First-principles data

adsorbed CH3C(C)C(CH)CH3 on Ru(10-11) by rev-vdW-DF2 -> closest C(ads)–Ru(surf) contact 2.04 angstrom, max. C-C bond length (adsorbate) 1.51 angstrom